Simulation summary

With r2SCAN, we obtain for Ni4Al3Ge (space group R3) an average imaginary part of the interband relative permittivity (800–2500 nm) of 22.